harmonic transition-state theory on rev-vdW-DF2 predicts that the reaction CH3CCH* → CH3CC* + H* on Al/Sc-terminated Al3Sc(111) (remark: this method missed its lab check on barriers) has a log10 of the forward rate coefficient in s⁻¹ at 200 °C of -0.1, a log10 of the forward rate coefficient in s⁻¹ at 300 °C of 2.3, a log10 of the forward rate coefficient in s⁻¹ at 400 °C of 3.9, a log10 of the reverse rate constant in s⁻¹ at 300 °C, per site at unit coverages of 4.4 and a log10 γ at 300 °C, γ = reaction probability per gas-surface collision of 0.0.
binary-encounter-Bethe (BEB) theory on Hartree-Fock orbitals with an ωB97M-V threshold predicts that gaseous GeHF2 (name: difluorogermyl radical) (remark: not checked against measurements) has a total ionisation cross section σ$_{ion}$ for 12 eV electrons of 0.133 Å², a total ionisation cross section σ$_{ion}$ for 15 eV electrons of 0.349 Å², a total ionisation cross section σ$_{ion}$ for 20 eV electrons of 1.03 Å², a total ionisation cross section σ$_{ion}$ for 30 eV electrons of 2.65 Å², a total ionisation cross section σ$_{ion}$ for 50 eV electrons of 4.21 Å² and a total ionisation cross section σ$_{ion}$ for 70 eV electrons of 4.79 Å².